Relaxed structures from a DFT study of an O vacancy near the interface of HfO2 on In-terminated InP(001)

They can include metastable forms and reference structures, such as a clean host or a free molecule. Learned potentials proposed many of the starting structures, and made any amorphous part.

A periodic cell (H2Hf40In48O90P40, charge +1, net moment 1 μB), relaxed in HSE06:
220
Lattice="11.8136 0 0 0 11.8136 0 -0.8021 0.7051 27.9106" pbc="T T T"
O 1.269 1.7 0.241
In 9.091 5.666 0.23
In 11.689 8.857 0.251
In 5.298 9.306 0.283
In 8.612 0.174 0.594
In 11.499 3.161 0.841
In 2.7 0.176 1.141
P 7.138 4.519 1.529
P 4.01 7.576 1.628
P 1.3 4.869 1.703
P 10.035 7.548 1.664
P 6.902 10.553 1.848
P 4.281 1.938 1.877
P 1.029 10.394 1.987
P 9.959 1.654 2.112
In 5.609 6.068 3.006
In 11.528 6.114 3.239
In 8.459 9.012 3.157
In 2.61 3.351 3.258
In 2.635 8.935 3.327
In 5.553 0.232 3.37
In 8.411 3.196 3.353
In 11.459 0.145 3.473
P 7.018 7.504 4.619
P 1.215 1.708 4.712
P 4.182 4.718 4.692
P 9.988 4.659 4.713
P 9.928 10.421 4.747
P 7.03 1.675 4.831
P 1.127 7.547 4.796
P 4.057 10.512 4.756
In 5.581 9.001 6.15
In 2.601 0.194 6.23
In 11.468 3.136 6.16
In 5.543 3.189 6.219
In 2.662 6.102 6.211
In 8.489 6.093 6.184
In 11.459 9.031 6.237
In 8.532 11.962 6.224
P 1.138 4.616 7.617
P 7.065 10.453 7.645
P 10.033 1.624 7.663
P 4.085 1.687 7.664
P 7.035 4.623 7.702
P 9.982 7.537 7.659
P 4.109 7.579 7.692
P 1.119 10.528 7.692
In 5.586 11.974 9.043
In 8.535 3.101 9.111
In 2.589 3.164 9.105
In 11.478 6.074 9.109
In 8.543 9 9.149
In 5.549 6.087 9.187
In 2.595 9.036 9.153
In 11.477 11.979 9.205
P 4.121 10.542 10.537
P 7.058 1.584 10.55
P 1.153 1.712 10.609
P 10.02 4.58 10.563
P 3.982 4.652 10.637
P 1.108 7.542 10.617
P 7.084 7.528 10.628
P 10.062 10.396 10.656
In 5.483 3.059 11.909
In 5.586 9.061 11.987
In 8.518 11.866 12.006
In 2.68 12.048 11.988
In -0.247 3.255 12.09
In 8.567 6.011 12.074
In 2.479 6.095 12.202
In -0.341 8.888 12.242
P 10.05 1.62 13.326
P 6.958 4.492 13.351
P 1.322 10.504 13.436
P 4.079 7.674 13.475
P 7.035 10.458 13.544
P 4.095 1.692 13.565
P 9.997 7.319 13.704
P 0.94 4.745 13.788
In 8.377 2.885 14.645
In 11.39 11.824 14.636
In 5.557 6.069 14.698
In 8.436 8.873 14.947
In 5.715 12.123 14.933
In 2.711 3.343 14.988
In 2.982 9.364 15.012
O 10.2 10.172 15.174
O 7.324 1.421 15.717
O 3.974 5.031 15.663
In 11.125 6.002 15.706
O 9.381 4.309 15.795
O 7.011 7.134 15.786
O 4.529 10.559 15.958
H 2.133 8.912 16.425
O -0.309 7.904 16.732
O -0.083 11.749 16.701
Hf 10.822 9.828 17.011
O 1.159 5.652 17.127
O 8.687 8.851 17.112
O 5.382 0.968 17.547
Hf 3.34 5.286 17.543
O 9.377 1.966 17.624
Hf 9.002 3.985 17.701
Hf 7.202 7.299 17.735
Hf 7.469 1.206 17.837
O 10.412 5.614 17.769
O 7.011 10.987 17.754
O 0.225 2.748 17.893
O 3.099 7.265 17.87
Hf 4.975 10.737 17.868
O 7.136 3.265 18.079
Hf 1.062 7.554 18.231
Hf 11.127 1.04 18.302
O 4.395 3.729 18.273
O 5.397 6.181 18.252
O 5.878 8.678 18.284
O 0.723 9.55 18.311
O 9.786 11.064 18.262
O 3.201 11.807 18.532
Hf 0.222 4.489 18.716
O 7.888 5.544 18.724
Hf 4.252 1.81 19.008
Hf 8.236 9.917 19.006
O 2.143 4.921 19.232
Hf 6.047 4.561 19.439
O 8.523 7.863 19.372
O 10.016 4.099 19.484
Hf 4.314 7.683 19.495
O 4.099 9.773 19.55
O 0.544 11.863 19.604
Hf 1.992 10.456 19.676
O 7.597 0.823 19.828
O -0.187 6.856 19.812
Hf 9.62 6.237 19.885
O 2.215 8.198 19.991
O 5.69 2.761 20.2
O 2.9 2.468 20.289
O 10.449 1.46 20.419
O 4.219 5.715 20.499
O 6.843 9.932 20.561
O 9.51 10.138 20.601
O 4.9 12.251 20.602
O 0.347 4.065 20.73
Hf 2.318 4.319 21.205
Hf 11.011 11.469 21.23
O 0.59 9.901 21.344
Hf 6.702 1.529 21.44
Hf 10.271 3.256 21.391
O 6.581 5.132 21.419
O 4.911 8.085 21.446
Hf 5.002 10.291 21.437
O 2.88 11.077 21.545
O 9.374 5.233 21.618
Hf 1.034 7.825 21.747
Hf 3.226 1.281 21.935
O 8.231 2.821 21.965
Hf 8.2 9.985 22.134
O 1.935 2.762 22.446
O 1.822 5.994 22.394
Hf 5.057 6.173 22.353
O 8.163 8.082 22.525
O 6.67 11.492 22.546
O 0.47 12.282 22.585
O 4.884 2.033 22.653
O 9.716 11.213 22.827
O 3.967 4.551 23.042
O -0.422 7.76 22.967
O 2.324 8.773 23.012
O -0.649 3.297 23.147
Hf 7.925 4.689 23.119
Hf 1.602 10.676 23.318
O 4.671 10.222 23.432
O 2.623 0.74 23.855
O 6.549 6.073 23.851
Hf 0.703 2.096 23.965
O 4.03 6.797 24.152
O 6.579 3.302 24.262
O 9.119 6.021 24.284
O 7.987 9.933 24.279
Hf 2.2 5.707 24.445
O -0.058 10.055 24.354
Hf 4.619 3.063 24.458
Hf 8.025 7.814 24.493
O 8.982 3.537 24.563
Hf 6.216 11.008 24.628
O 2.205 3.635 24.734
O 10.868 0.907 24.774
O 5.979 8.439 24.781
Hf 3.766 8.816 24.795
Hf 9.863 10.848 24.828
O 0.152 5.925 24.862
Hf -0.131 8.066 24.938
O 5.175 0.961 24.995
O 7.955 12.171 25.144
O 2.49 10.372 25.156
Hf 10.376 4.754 25.304
O 1.954 7.631 25.296
O 9.774 8.648 25.375
Hf 7.836 2.246 25.603
Hf 5.506 6.568 25.733
O -0.082 3.257 25.801
Hf 3.368 12.115 25.848
O 1.418 1.251 26.031
O 5.006 4.625 25.979
O 4.871 10.469 26.129
O 7.363 6.895 26.398
O 3.694 2.43 26.452
Hf -0.649 1.252 26.682
Hf 1.83 3.313 26.706
O 2.221 5.275 26.715
O 4.183 7.786 26.652
O 10.592 11.126 26.802
O 9.414 2.142 26.92
O 0.189 8.229 27.085
O 9.771 5.114 27.213
O 6.713 2.303 27.285
In 2.003 7.212 27.516
H 8.434 11.268 27.739
In 5.109 3.502 27.848
O 3.137 11.599 27.799

A periodic cell (H2Hf40In48O90P40), relaxed in HSE06:
220
Lattice="11.8136 0 0 0 11.8136 0 -0.8021 0.7051 27.9106" pbc="T T T"
O 1.335 1.657 0.207
In 9.111 5.634 0.212
In 11.719 8.843 0.249
In 5.285 9.339 0.282
In 8.676 0.174 0.622
In 11.522 3.125 0.789
In 2.723 0.17 1.149
P 7.155 4.5 1.53
P 4.027 7.573 1.623
P 1.317 4.834 1.691
P 10.054 7.524 1.654
P 6.921 10.556 1.838
P 4.315 1.925 1.882
P 1.051 10.382 1.999
P 9.996 1.668 2.142
In 5.627 6.063 3.008
In 8.472 8.998 3.147
In 11.545 6.087 3.23
In 2.628 3.331 3.261
In 2.65 8.921 3.339
In 5.576 0.222 3.381
In 8.425 3.196 3.371
In 11.481 0.133 3.49
P 7.031 7.501 4.631
P 1.231 1.7 4.737
P 4.191 4.711 4.699
P 10.002 4.659 4.734
P 1.133 7.529 4.802
P 9.934 10.41 4.754
P 4.07 10.506 4.77
P 7.042 1.67 4.851
In 11.477 3.13 6.187
In 5.545 3.182 6.242
In 2.665 6.088 6.229
In 8.499 6.09 6.21
In 5.586 8.993 6.173
In 8.541 11.95 6.245
In 2.611 0.18 6.26
In 11.461 9.015 6.251
P 10.033 1.62 7.687
P 4.076 1.693 7.696
P 1.14 4.614 7.651
P 7.037 4.62 7.726
P 9.988 7.532 7.695
P 4.105 7.571 7.713
P 1.118 10.511 7.716
P 7.063 10.451 7.672
In 8.533 3.096 9.149
In 5.58 11.977 9.075
In 2.576 3.163 9.165
In 5.538 6.076 9.219
In 11.484 6.07 9.162
In 2.581 9.011 9.197
In 8.536 8.992 9.185
In 11.481 11.976 9.233
P 7.033 1.599 10.586
P 10.024 4.567 10.607
P 4.097 10.548 10.555
P 1.121 1.716 10.661
P 3.974 4.659 10.688
P 1.12 7.513 10.691
P 7.069 7.52 10.662
P 10.056 10.399 10.681
In 5.455 3.065 11.985
In 5.55 9.058 12.006
In 8.507 11.878 12.022
In 2.68 12.068 12.032
In 8.555 5.99 12.111
In -0.272 3.252 12.192
In 2.469 6.048 12.326
In -0.351 8.891 12.279
P 9.955 1.643 13.401
P 6.956 4.492 13.421
P 4.073 7.698 13.54
P 1.292 10.53 13.467
P 7.02 10.454 13.541
P 4.061 1.706 13.621
P 9.971 7.327 13.721
P 0.997 4.636 13.914
In 11.335 11.839 14.655
In 8.265 2.847 14.81
In 5.584 6.1 14.764
In 5.72 12.113 14.932
In 8.39 8.873 14.971
In 2.961 9.415 15.054
O 10.152 10.18 15.164
In 2.693 3.194 15.322
O 3.962 5.11 15.658
In 11.108 5.984 15.689
O 9.469 4.25 15.814
O 7.147 1.463 15.914
O 7.045 7.169 15.857
O 4.469 10.665 16.006
H 2.105 9.007 16.482
O -0.389 7.943 16.71
O -0.215 11.818 16.722
Hf 10.706 9.86 17.029
O 1.085 5.697 17.139
O 8.579 9.034 17.136
Hf 3.3 5.345 17.497
O 5.038 1.172 17.733
O 7 3.603 17.683
Hf 8.933 4.091 17.705
O 10.344 5.695 17.787
Hf 7.18 7.417 17.824
O 6.803 11.236 17.806
O 9.15 2.058 17.863
O 3.017 7.3 17.868
Hf 4.825 10.889 17.938
O 0.223 2.723 17.98
Hf 7.111 1.513 18.128
Hf 0.966 7.59 18.209
Hf 3.35 2.015 18.256
O 4.378 3.809 18.267
O 5.372 6.276 18.283
O 5.817 8.787 18.299
O 0.588 9.572 18.332
O 9.757 11.119 18.311
Hf 10.95 1.073 18.354
O 2.904 11.806 18.411
Hf 0.152 4.521 18.723
O 7.844 5.62 18.841
Hf 8.108 10.182 19.037
O 2.117 4.795 19.156
Hf 5.992 4.545 19.39
O 8.523 7.969 19.366
O 9.98 4.151 19.506
Hf 4.266 7.733 19.457
O 3.998 9.826 19.548
O 0.436 11.885 19.613
Hf 1.865 10.447 19.691
O 6.316 2.604 19.838
O -0.207 6.859 19.821
Hf 9.555 6.313 19.923
O 7.728 12.293 19.886
O 2.144 8.226 19.972
O 3.115 2.465 20.154
O 10.406 1.501 20.481
O 4.154 5.647 20.482
O 6.808 9.83 20.64
O 9.487 10.15 20.618
O 0.34 4.099 20.726
O 5.018 12.138 20.718
Hf 2.329 4.315 21.147
Hf 10.951 11.488 21.253
Hf 6.777 1.428 21.403
Hf 10.257 3.308 21.411
O 6.507 5.024 21.43
O 4.857 8.025 21.402
O 0.548 9.913 21.356
Hf 4.992 10.252 21.454
O 2.841 11.11 21.504
O 9.32 5.247 21.647
Hf 1.018 7.817 21.735
Hf 3.405 1.274 21.792
O 8.263 2.779 22.021
Hf 8.211 9.921 22.148
O 1.993 2.699 22.298
O 1.836 5.986 22.35
Hf 5.031 6.133 22.32
O 5.031 2.127 22.545
O 8.193 8.013 22.542
O 6.735 11.431 22.615
O 0.436 12.276 22.609
O 9.69 11.207 22.854
O -0.435 7.742 22.958
O 2.316 8.778 22.981
O 3.948 4.54 23.064
Hf 7.897 4.642 23.13
O -0.595 3.35 23.154
Hf 1.627 10.705 23.27
O 4.656 10.205 23.439
O 2.724 0.763 23.756
O 6.529 6.057 23.836
Hf 0.755 2.089 23.888
O 4.033 6.803 24.122
O 6.603 3.293 24.334
O 9.101 5.976 24.296
O 8.03 9.879 24.306
O -0.046 10.044 24.331
Hf 4.653 3.033 24.423
Hf 2.216 5.689 24.402
Hf 8.048 7.774 24.509
O 9.009 3.492 24.564
Hf 6.253 10.947 24.632
O 2.193 3.612 24.669
O 10.845 0.918 24.752
O 0.172 5.917 24.829
O 5.992 8.451 24.789
Hf 3.755 8.812 24.785
Hf 9.887 10.824 24.83
O 5.202 0.934 24.937
Hf -0.105 8.065 24.923
O 2.482 10.383 25.118
O 7.966 12.106 25.232
Hf 10.405 4.731 25.261
O 1.966 7.62 25.266
O 9.804 8.597 25.399
Hf 7.879 2.205 25.62
Hf 5.5 6.55 25.703
O -0.07 3.251 25.811
Hf 3.391 12.109 25.784
O 1.434 1.245 25.914
O 4.995 4.612 25.97
O 4.856 10.46 26.126
O 3.714 2.409 26.406
O 7.351 6.862 26.397
Hf -0.608 1.233 26.637
Hf 1.848 3.295 26.65
O 4.17 7.758 26.633
O 2.233 5.254 26.672
O 10.656 11.107 26.789
O 9.448 2.11 26.959
O 0.234 8.224 27.082
O 9.79 5.09 27.188
O 6.747 2.278 27.297
In 2.04 7.193 27.49
In 5.13 3.479 27.826
O 3.124 11.619 27.756
H 8.588 11.236 27.908

A periodic cell (H4Hf80In96O181P80, charge +2), relaxed in HSE06:
441
Lattice="11.8136 11.8136 0 -11.8136 11.8136 0 -0.8021 0.7051 27.9106" pbc="T T T"
H 9.419 10.513 0.064
In -2.701 5.641 0.212
O 1.326 13.465 0.208
In -2.693 17.444 0.217
O 1.287 1.673 0.264
In -0.114 8.857 0.26
In -6.502 9.303 0.287
In 5.279 9.331 0.283
In -0.102 20.639 0.254
In -3.161 11.991 0.606
In 8.686 11.988 0.627
In -0.296 3.156 0.828
In -0.293 14.936 0.782
In 2.719 11.982 1.141
In -9.099 11.975 1.155
P -4.648 16.319 1.541
P 7.158 16.314 1.525
P 4.022 7.58 1.633
P 4.031 19.377 1.628
P 1.315 4.859 1.71
P -1.767 7.529 1.663
P 1.311 16.646 1.682
P -1.758 19.328 1.665
P -4.893 10.555 1.843
P 6.917 10.554 1.829
P -7.518 13.74 1.89
P 4.307 13.738 1.879
P 1.052 10.385 2.001
P 1.047 22.189 2
P -1.821 13.474 2.123
P 9.995 13.492 2.149
In 5.632 6.069 3
In 5.634 17.872 2.999
In -3.338 9.005 3.146
In 8.474 9.002 3.129
In -0.273 6.106 3.239
In 2.628 15.151 3.246
In -0.262 17.896 3.229
In 2.626 3.342 3.262
In 2.653 8.928 3.338
In 2.658 20.736 3.33
In -6.239 12.038 3.374
In 5.579 12.036 3.364
In -3.378 15.006 3.364
In 8.421 15.018 3.366
In -0.331 11.953 3.474
In 11.485 11.95 3.477
P -4.779 7.504 4.621
P 7.039 7.505 4.619
P 1.234 1.704 4.726
P -1.811 4.664 4.73
P 4.199 4.718 4.693
P -1.872 10.419 4.747
P 9.939 10.412 4.739
P 1.234 13.519 4.72
P -1.805 16.469 4.731
P 4.193 16.524 4.689
P 1.14 7.539 4.804
P -7.739 10.508 4.766
P 4.077 10.51 4.764
P -4.766 13.484 4.842
P 7.046 13.482 4.838
P 1.142 19.343 4.795
In -0.332 3.132 6.165
In -3.31 6.102 6.19
In 2.68 6.097 6.213
In -6.213 8.998 6.155
In -0.342 9.03 6.234
In 5.603 8.998 6.151
In -9.192 12.006 6.238
In -3.265 11.957 6.23
In 2.622 12.009 6.231
In 8.547 11.95 6.22
In -0.323 14.947 6.171
In -6.256 15.005 6.221
In 5.554 14.999 6.216
In -3.306 17.912 6.188
In 2.679 17.908 6.214
In -0.345 20.834 6.226
P 1.155 4.615 7.63
P 1.154 16.432 7.637
P -1.819 7.548 7.672
P 4.125 7.578 7.7
P 7.08 10.45 7.659
P -4.733 10.452 7.662
P 1.127 10.535 7.691
P -1.764 13.435 7.675
P 10.044 13.431 7.666
P -7.718 13.511 7.68
P 4.103 13.497 7.674
P -4.762 16.439 7.711
P 7.046 16.441 7.7
P -1.823 19.358 7.676
P 4.125 19.391 7.7
P 1.129 22.336 7.688
In -6.215 11.982 9.045
In 2.595 3.166 9.128
In -0.326 6.074 9.108
In 2.614 9.056 9.14
In 5.601 11.97 9.055
In -3.253 14.923 9.115
In 8.538 14.911 9.098
In 2.617 14.981 9.114
In -0.326 17.895 9.122
In 2.606 20.851 9.149
In 5.571 6.093 9.192
In -3.253 9.004 9.172
In -0.325 11.975 9.217
In 5.572 17.906 9.194
In -3.263 20.816 9.174
In -0.334 23.775 9.2
P -7.684 10.552 10.54
P -1.794 4.581 10.554
P 1.095 7.588 10.606
P 4.13 10.539 10.557
P -4.725 13.392 10.559
P 7.073 13.401 10.556
P -10.674 13.519 10.621
P 1.171 13.524 10.609
P -1.786 16.403 10.587
P 4.016 16.466 10.647
P 1.114 19.376 10.628
P 4.003 4.657 10.663
P -4.711 7.532 10.651
P -1.745 10.408 10.689
P -4.731 19.347 10.662
P -1.743 22.215 10.685
In -6.266 14.88 11.902
In 5.529 14.886 11.927
In -6.208 9.085 11.994
In 5.576 9.059 12.03
In 8.531 11.887 12.024
In -9.17 12.013 11.979
In 2.686 12.052 11.996
In -0.307 3.215 12.085
In -3.232 5.997 12.091
In -3.28 11.877 12.055
In -0.21 15.077 12.085
In -3.243 17.831 12.104
In 2.497 6.182 12.151
In 2.507 17.928 12.18
In -0.337 8.909 12.283
In -0.334 20.707 12.275
P -1.735 13.459 13.347
P 9.986 13.464 13.413
P -4.852 16.316 13.409
P 6.996 16.305 13.401
P -7.701 7.687 13.461
P -10.505 10.515 13.487
P 1.329 10.525 13.465
P 4.062 7.693 13.561
P -4.783 10.476 13.588
P 7.044 10.468 13.554
P -7.672 13.448 13.554
P 4.16 13.466 13.569
P 0.895 4.804 13.716
P -1.798 7.303 13.722
P -1.822 19.141 13.742
P 0.962 16.59 13.767
In -8.911 15.404 14.426
In -0.426 11.835 14.674
In -3.384 14.725 14.688
In 2.856 15.271 14.735
In 5.617 17.933 14.711
In -0.455 23.656 14.671
In 8.298 14.685 14.818
In -6.233 17.914 14.765
In -3.383 8.855 14.971
In -8.836 9.324 15.017
In 5.778 12.101 15.015
In -3.386 20.718 14.99
In 2.97 9.432 15.087
In -6.082 12.118 15.051
O -1.614 10.17 15.158
O -1.613 21.983 15.201
O 4.023 16.898 15.591
O 3.907 4.955 15.654
O -4.468 13.268 15.728
O -2.312 4.276 15.833
In -0.731 5.997 15.764
O -4.748 7.148 15.834
In -0.781 17.845 15.787
O -4.788 18.951 15.848
O 7.217 13.279 15.92
O -2.405 16.162 15.856
O -7.329 10.536 15.981
O 4.504 10.654 16.011
H 2.097 20.558 16.368
H 2.142 9.086 16.54
O -0.307 7.92 16.701
O -0.136 11.768 16.737
O -0.148 23.626 16.729
O 2.587 14.917 16.786
O -0.409 19.738 16.798
Hf -1.056 9.833 17.024
O 1.115 5.616 17.112
O -3.092 8.895 17.133
O 0.988 17.469 17.13
O -3.26 20.817 17.139
Hf -1.014 21.683 17.059
Hf 3.197 16.926 17.439
O -6.478 12.798 17.491
Hf 3.296 5.307 17.566
Hf -2.811 4.03 17.737
O -4.835 11.029 17.729
O 5.081 12.962 17.668
O -2.495 13.849 17.654
O 7.062 15.389 17.702
O -1.419 5.681 17.835
Hf -4.603 7.3 17.808
O 6.824 11.202 17.819
Hf -2.903 15.868 17.762
Hf -4.634 19.23 17.808
O 0.075 2.794 17.874
O 3.011 7.283 17.855
Hf -6.858 10.722 17.886
Hf -4.382 13.066 17.85
O 9.171 13.813 17.888
O -1.541 17.512 17.874
O 3.058 18.931 17.864
Hf 4.836 10.878 17.957
O 0.176 14.538 18.045
Hf 7.138 13.298 18.148
O -4.759 15.126 18.065
O -7.505 15.525 18.249
O -6.514 18.015 18.239
Hf 1.043 19.365 18.232
Hf 0.981 7.541 18.253
O -5.918 8.733 18.269
O 5.781 8.729 18.298
O -2.101 11.114 18.254
O 9.814 11.087 18.321
Hf 3.395 13.833 18.256
O 0.752 21.381 18.266
Hf -0.808 1.072 18.361
O -6.308 6.26 18.368
O 0.587 9.518 18.377
O 2.934 11.784 18.427
Hf -0.789 12.853 18.354
O 4.434 15.66 18.382
O -8.627 11.812 18.542
Hf 0.171 4.505 18.756
Hf 0.124 16.325 18.768
O -4.028 17.418 18.801
O -3.885 5.558 18.858
Hf -3.626 9.956 19.006
Hf 8.144 10.169 19.05
Hf -7.576 13.615 19.013
O 2.107 4.944 19.232
O 2.074 16.675 19.205
O -3.301 7.906 19.4
Hf 6.058 16.336 19.426
O -3.301 19.76 19.369
Hf -7.528 7.629 19.464
Hf 4.249 7.717 19.474
O -7.752 9.743 19.535
O -1.876 15.914 19.524
Hf -5.849 16.412 19.468
O -1.809 4.14 19.558
O 4.01 9.807 19.564
O -11.311 11.87 19.596
O 0.463 11.856 19.632
Hf 1.895 10.424 19.709
Hf -9.855 10.469 19.669
O -4.245 12.639 19.821
O 6.347 14.375 19.842
O -0.209 18.681 19.837
O -0.204 6.847 19.874
O 7.756 12.256 19.904
Hf -2.257 18.126 19.912
Hf -2.234 6.26 19.987
O 2.163 8.195 19.99
O 2.184 19.995 19.965
O 3.095 14.294 20.166
O -6.143 14.577 20.188
O -8.93 14.274 20.29
O -1.36 1.477 20.478
O 4.195 5.653 20.499
O -1.419 13.284 20.474
O 4.147 17.507 20.528
O 6.828 9.807 20.636
O -5.005 9.946 20.569
O -2.342 10.169 20.598
O -6.924 12.242 20.598
O -2.293 21.93 20.624
O 5.022 12.123 20.699
O 0.35 4.052 20.758
O 0.313 15.893 20.759
Hf 2.313 4.311 21.212
Hf 2.325 16.129 21.171
Hf -0.819 23.273 21.249
Hf -0.844 11.479 21.267
O 0.587 21.713 21.339
Hf -1.547 3.264 21.449
O 4.848 8.03 21.419
O -6.902 8.056 21.413
O 0.553 9.895 21.366
Hf -6.849 10.256 21.425
Hf 6.784 13.211 21.415
Hf -5.134 13.342 21.447
Hf -1.567 15.098 21.428
O -5.267 16.934 21.441
Hf 5.013 10.245 21.466
O -8.94 11.076 21.544
O 2.844 11.099 21.512
O 6.517 16.824 21.455
O -2.475 17.053 21.649
O -2.48 5.212 21.694
Hf 1.019 19.624 21.731
Hf 1.009 7.808 21.762
Hf 3.398 13.085 21.78
Hf -8.591 13.089 21.943
O -3.616 14.634 21.985
O 8.276 14.556 22.039
Hf -3.641 9.978 22.137
Hf 8.234 9.904 22.15
O 1.989 14.506 22.314
Hf 5.044 17.959 22.343
O 1.829 5.991 22.401
O 1.817 17.79 22.37
Hf -6.786 17.972 22.36
O -3.645 8.065 22.513
O 5.032 13.917 22.538
O -9.878 14.569 22.46
O 6.729 11.396 22.611
O -5.148 11.504 22.56
O -11.344 12.276 22.605
O 0.44 12.271 22.613
O -3.619 19.815 22.553
O -6.933 13.856 22.656
O -2.141 11.21 22.841
O 9.725 11.189 22.854
O -0.45 7.73 22.974
O 2.305 8.772 23.01
O -0.425 19.567 22.966
O 2.329 20.575 22.992
O 3.949 16.345 23.051
O -7.865 16.362 23.081
Hf -3.914 16.5 23.131
O -0.636 3.345 23.216
Hf -3.92 4.617 23.163
O -0.611 15.141 23.17
Hf -10.209 10.66 23.317
Hf 1.63 10.701 23.284
O -7.136 10.194 23.425
O 4.641 10.202 23.448
O 2.73 12.576 23.761
O -5.271 6.047 23.85
O -9.185 12.542 23.86
Hf 0.76 13.895 23.901
O -5.288 17.89 23.866
Hf 0.707 2.084 23.987
O 4.032 18.592 24.136
O 4.029 6.812 24.158
O -2.717 5.979 24.305
O -3.837 9.91 24.28
O 8.042 9.875 24.298
O -0.061 10.047 24.33
O -5.241 15.109 24.308
O 6.587 15.092 24.321
O -2.705 17.802 24.307
Hf 4.635 14.834 24.413
Hf 2.214 17.496 24.411
O -0.044 21.843 24.359
Hf 2.204 5.696 24.457
Hf -3.79 7.785 24.484
Hf -7.196 14.865 24.481
O -2.826 15.317 24.538
Hf -3.764 19.594 24.528
O -2.834 3.486 24.612
Hf 6.249 10.916 24.639
Hf -5.596 11 24.628
O -0.971 12.721 24.749
O 2.198 15.419 24.676
O -0.948 0.901 24.792
O 2.199 3.62 24.754
O -5.838 8.406 24.776
O 5.999 8.478 24.809
Hf -8.041 8.793 24.785
Hf 3.74 8.821 24.812
Hf -1.947 10.827 24.826
O 0.164 17.721 24.838
Hf -1.93 22.631 24.845
O 0.165 5.919 24.859
Hf -0.125 8.073 24.937
O 5.217 12.739 24.944
Hf -0.111 19.852 24.942
O -6.649 12.76 24.994
O 2.465 10.387 25.136
O -9.313 10.354 25.151
O -3.868 12.145 25.187
O 7.967 12.081 25.239
Hf -1.419 4.725 25.273
O 1.953 7.628 25.303
Hf -1.411 16.527 25.259
O 1.966 19.421 25.274
O -2.041 8.628 25.371
O -2.011 20.413 25.417
Hf -3.953 14.045 25.613
Hf 7.835 13.993 25.626
Hf -6.306 6.536 25.724
Hf -6.316 18.384 25.735
O -0.08 3.237 25.847
Hf 3.396 12.11 25.79
O -0.067 15.059 25.81
Hf -8.444 12.096 25.85
O 1.428 13.053 25.918
O -10.386 13.051 26.035
O -6.821 16.447 26.003
O 4.996 16.407 25.966
O -6.935 10.45 26.131
O 4.842 10.459 26.13
O -4.456 6.877 26.399
O 3.708 14.212 26.405
O -4.459 18.692 26.413
O -8.109 14.233 26.466
O -7.638 7.752 26.644
Hf -0.62 13.045 26.635
Hf -0.635 1.226 26.701
Hf 1.838 3.303 26.725
O 2.218 5.268 26.726
O 4.173 7.783 26.658
Hf 1.847 15.101 26.658
O 2.233 17.059 26.682
O -1.19 11.109 26.789
O -1.17 22.906 26.805
O -2.371 13.941 26.934
O 9.405 13.885 26.967
O 0.193 8.226 27.091
O 0.232 20.024 27.091
O -2.023 5.087 27.202
O -2.028 16.896 27.182
O -5.076 14.112 27.297
O 6.726 14.074 27.311
In 2.003 7.206 27.525
In 2.044 19.001 27.494
H -3.289 11.254 27.827
O -8.669 11.587 27.806
O 3.125 11.616 27.761
In 5.121 15.288 27.829
In -6.685 15.307 27.858
